Q: What does rev-vdW-DF2//r²SCAN+rVV10 give for the reaction HCl(g) → Cl(surface) + 1/2 H2(g) on Cl-covered 4H-SiC(11-20) (bare starting surface, 1.9 Cl nm⁻²) (cell area 1.07 nm²) (remark: r2SCAN+rVV10 missed its lab check on metals)?
A: The mean reaction energy (from zero up to this coverage) is -1.31 eV.

Q: What does HSE06//r²SCAN+rVV10 give for the reaction 1/2 N2(g) → N(surface) on initially bare Si(100), with buckled dimers (p(2×2)), after adsorbing 10.2 N per nm² (1.18 nm² cell) (remark: r2SCAN+rVV10 missed its lab check on metals; a rebuilt layer, which a real surface needn't reach)?
A: The mean reaction energy (from zero up to this coverage) is -1.37 eV and the mean reaction energy (from 6.8 per nm² up to this coverage) is -1.70 eV.

Task: estimate the RPBE//r²SCAN+rVV10 result for the reaction Cl(g) → Cl(surface) on Cl-covered In<sub>0.5</sub>Ga<sub>0.5</sub>As(110) at a coverage of 11.0 Cl atoms/nm², starting from the clean surface (cell area 1.46 nm²) (remark: r2SCAN+rVV10 missed its lab check on metals; a rebuilt layer, which a real surface needn't reach; the alloy is an ordered stand-in).
Answer: mean reaction energy (from zero up to this coverage) -2.58 eV

Task: estimate the RPBE//r²SCAN+rVV10 result for the reaction S(g) → S(surface) on molybdenum (211) surface, bare before adsorption, with 4.1 × 10¹⁴ S atoms/cm² adsorbed (cell area 0.97 nm²) (remark: r2SCAN+rVV10 missed its lab check; r2SCAN+rVV10's magnetism here may be an artefact).
Answer: mean reaction energy (from zero up to this coverage) -5.44 eV

Task: estimate the r²SCAN+rVV10 result for the reaction 1/2 O2(g) → O(surface) on H-terminated Ge(111) (one H per top Ge) with 1.6 O per nm² adsorbed (cell area 1.25 nm²) (remark: this method missed its lab check on metals).
Answer: mean reaction energy (from zero up to this coverage) -2.56 eV and mean reaction energy (from 0.8 per nm² up to this coverage) -2.59 eV

Task: estimate the HSE06//r²SCAN+rVV10 result for the reaction HF(g) → HF(surface, split or whole) on β-Si3N4(0001) with 6.0 OH and 6.0 NH per nm², after adsorbing 0.7 HF per nm² (1.50 nm² cell) (remark: not checked against measurements; the starting surface has a lower form).
Answer: mean reaction energy (from zero up to this coverage) -0.85 eV

Task: estimate the r²SCAN+rVV10 result for the reaction Cl(g) → Cl(surface) on initially bare InP(110), after adsorbing 10.9 Cl per nm² (1.47 nm² cell) (remark: this method missed its lab check on metals; a rebuilt layer, which a real surface needn't reach).
Answer: mean reaction energy (from zero up to this coverage) -3.08 eV

Task: estimate the rev-vdW-DF2//r²SCAN+rVV10 result for the reaction NH2(surface) + 1/2 Br2(g) → Br(surface) + 1/2 N2(g) + H2(g) on GaN(0001) with 75% of the surface Ga atoms terminated by NH<sub>2</sub> and 25% by NH<sub>3</sub>, after replacement of 5.7 NH<sub>2</sub>/nm² with Br (cell area 1.05 nm²) (remark: not checked against measurements; a rebuilt layer, which a real surface needn't reach; the polar slab has an unscreened field).
Answer: mean reaction energy (from zero up to this coverage) -0.51 eV

Q: What does rev-vdW-DF2//r²SCAN+rVV10 give for the reaction O(surface) + F2(g) → 2 F(surface) + 1/2 O2(g) on fluorinated anatase TiO<sub>2</sub> (001) surface bearing 4.7 terminal F/nm², after 4.7 O/nm² were each substituted by 2 F (cell area 1.28 nm²) (remark: not checked against measurements; a rebuilt layer, which a real surface needn't reach)?
A: The mean reaction energy (from zero up to this coverage) is -4.24 eV.

Task: estimate the rev-vdW-DF2//r²SCAN+rVV10 result for the reaction HCl(g) → Cl(surface) + 1/2 H2(g) on initially bare CoSi2(111), ending in a Si-Co-Si trilayer, after adsorbing 16.4 Cl per nm² (1.10 nm² cell) (remark: not checked against measurements; a rebuilt layer, which a real surface needn't reach; r2SCAN+rVV10's magnetism here may be an artefact).
Answer: mean reaction energy (from zero up to this coverage) -0.66 eV

Task: estimate the RPBE//r²SCAN+rVV10 result for the reaction H2O(g) → O(surface) + H2(g) on initially bare Nb(110), after adsorbing 13.0 O per nm² (0.92 nm² cell) (remark: r2SCAN+rVV10 missed its lab check).
Answer: mean reaction energy (from zero up to this coverage) -1.64 eV

Task: estimate the RPBE//r²SCAN+rVV10 result for the reaction N(surface) + 3 HF(g) → 3 F(surface) + NH3(g) on formerly bare ZrN(100) after exchanging 1.2 N per nm² for F at 3 F per N (cell area 0.84 nm²) (remark: not checked against measurements).
Answer: mean reaction energy (from zero up to this coverage) -3.74 eV

Q: What does rev-vdW-DF2//r²SCAN+rVV10 give for the reaction HF(g) → HF(surface, split or whole) on surface formed by adsorbing 1.9 HF per nm² on fluorinated rutile GeO<sub>2</sub>(110) with terminal and bridging F coverages of 5.6 and 5.6 nm⁻², respectively (cell area 1.07 nm²) (remark: not checked against measurements; sensitive to the slab's thickness)?
A: The mean reaction energy (from zero up to this coverage) is -0.31 eV and the mean reaction energy (from 0.9 per nm² up to this coverage) is -0.36 eV.

Task: estimate the rev-vdW-DF2//r²SCAN+rVV10 result for the reaction O(surface) + 2 HCl(g) → 2 Cl(surface) + H2O(g) on initially clean, siloxane-terminated α-quartz SiO<sub>2</sub>(0001) with 7.0 O/nm² replaced by Cl (2 Cl per O) (cell area 1.44 nm²) (remark: not checked against measurements; a rebuilt layer, which a real surface needn't reach).
Answer: mean reaction energy (from zero up to this coverage) -0.10 eV and mean reaction energy (from 4.9 per nm² up to this coverage) 0.43 eV

Q: What does RPBE//r²SCAN+rVV10 give for the reaction HCl(g) → Cl(surface) + 1/2 H2(g) on tantalum (110) surface, bare before adsorption, with 13.0 × 10¹⁴ Cl atoms/cm² adsorbed (cell area 0.92 nm²) (remark: r2SCAN+rVV10 missed its lab check)?
A: The mean reaction energy (from zero up to this coverage) is -1.08 eV.

Q: What does r²SCAN+rVV10 give for the reaction 1/2 Cl2(g) → Cl(surface) on initially bare Au(111), after adsorbing 3.4 Cl per nm² (0.87 nm² cell) (remark: this method missed its lab check)?
A: The mean reaction energy (from zero up to this coverage) is -1.30 eV and the mean reaction energy (from 1.1 per nm² up to this coverage) is -1.28 eV.

Task: estimate the rev-vdW-DF2//r²SCAN+rVV10 result for the reaction HCl(g) → HCl(surface, split or whole) on hydroxylated MgO(111), with 13.1 bridging OH per nm², after adsorbing 1.1 HCl per nm² (0.92 nm² cell) (remark: not checked against measurements).
Answer: mean reaction energy (from zero up to this coverage) -1.03 eV

Task: estimate the r²SCAN+rVV10 result for the reaction O(surface) + 2 HF(g) → 2 F(surface) + H2O(g) on rearranged form of fluorinated α-Al2O3(1-102), with terminal F and bridging F, after replacing 4.9 O per nm² by 2 F each (cell area 1.22 nm²) (remark: not checked against measurements; a rebuilt layer, which a real surface needn't reach).
Answer: mean reaction energy (from zero up to this coverage) -1.78 eV and mean reaction energy (from 3.3 per nm² up to this coverage) -1.75 eV

Q: What does r²SCAN+rVV10 give for the reaction HBr(g) → Br(surface) + 1/2 H2(g) on ruthenium (10-10) surface, bare before adsorption, with 17.4 × 10¹⁴ Br atoms/cm² adsorbed (cell area 0.92 nm²) (remark: this method missed its lab check; a lower structure may exist; a rebuilt layer, which a real surface needn't reach; its electronic state is in doubt; r2SCAN+rVV10's magnetism here may be an artefact)?
A: The mean reaction energy (from zero up to this coverage) is -0.84 eV.

Q: What does HSE06//r²SCAN+rVV10 give for the reaction O(surface) + Br2(g) → 2 Br(surface) + 1/2 O2(g) on initially bare rutile SnO2(110), after replacing 4.7 O per nm² by 2 Br each (1.29 nm² cell) (remark: not checked against measurements; sensitive to the slab's thickness)?
A: The mean reaction energy (from zero up to this coverage) is 0.37 eV.

Q: What does RPBE//r²SCAN+rVV10 give for the reaction N(surface) + 3/2 F2(g) → 3 F(surface) + 1/2 N2(g) on formerly bare NbN(100) after exchanging 10.3 N per nm² for F at 3 F per N (cell area 0.78 nm²) (remark: not checked against measurements; a rebuilt layer, which a real surface needn't reach; the slab may be too thin)?
A: The mean reaction energy (from zero up to this coverage) is -9.11 eV.

Q: What does RPBE//r²SCAN+rVV10 give for the reaction Cl(g) → Cl(surface) on initially clean diamond(100)-(2×1) with symmetric dimers after adsorption of 11.9 Cl atoms per nm² (cell area 1.01 nm²) (remark: r2SCAN+rVV10 missed its lab check on metals; r2SCAN+rVV10's magnetism here may be an artefact)?
A: The mean reaction energy (from zero up to this coverage) is -2.00 eV.

Q: What does HSE06//r²SCAN+rVV10 give for the reaction O(g) → O(surface) on O-covered buckled-dimer Si<sub>0.5</sub>Ge<sub>0.5</sub>(100)-p(2×2) (1.6 O per nm², starting from the bare surface) (cell area 1.23 nm²) (remark: r2SCAN+rVV10 missed its lab check on metals; a rebuilt layer, which a real surface needn't reach; one random arrangement of the alloy)?
A: The mean reaction energy (from zero up to this coverage) is -6.41 eV.

Task: estimate the rev-vdW-DF2//r²SCAN+rVV10 result for the reaction O(surface) + 2 HCl(g) → 2 Cl(surface) + H2O(g) on initially bare hexagonal La2O3(0001), after replacing 1.7 O per nm² by 2 Cl each (1.20 nm² cell) (remark: not checked against measurements).
Answer: mean reaction energy (from zero up to this coverage) -2.36 eV and mean reaction energy (from 0.8 per nm² up to this coverage) -2.40 eV